Computed values

Compound; Space group; Theory; Formation energy [eV/atom]
MnIr5; Cmmm; PET-OMat-S (machine-learned potential); -0.1